Compound; System; Functional; Remark; Core-level Mo 3d5/2 binding energy (from the Fermi level, calibrated to one measured line) [eV]; Core-level Mo 3d5/2 binding-energy shift (relative to the substrate's own line) [eV]
bare Mo(110); "surface Mo atom (bonded to 10 Mo, and to N and C of the adsorbate; 0.1 Å above the adsorbate-free surface's top heavy atom) beside intact adsorbed 1,2,4-triazole, coverage 0.89 per nm²"; RPBE ΔSCF on r2SCAN+rVV10 geometries; its lab check passed, but had no case like this; 227.93; 0.03